DFT results

RPBE//r2SCAN+rVV10 predicts that the reaction O-H* + SnMe4 → O-SnMe3* + CH4 (first ligand exchange) on OH-terminated α-cristobalite SiO2(101) with 4.9 OH nm⁻² as single silanols (simulation cell of area 1.63 nm²) (remark: not checked against measurements) has an adsorption energy E_ads of the reactant (negative = exothermic) of 0.27 eV, a ΔE_rxn (separated reactants → separated products) of -0.69 eV, an energy of the adsorbed products relative to the separated reactants, prior to desorption of -0.54 eV and a desorption energy of the gaseous byproduct of -0.15 eV. RPBE//r2SCAN+rVV10 gives the reaction PH3(g) + Cl* → PH2* + HCl(g) (exchange with a surface group; the two bonds swap partners) at a surface Si atom on Cl-covered Si(111) (1.15 nm² cell) (remark: not checked against measurements) an adsorption energy E_ads of the reactant (negative = exothermic) of 0.07 eV and a ΔE_rxn (separated reactants → separated products) of 0.60 eV.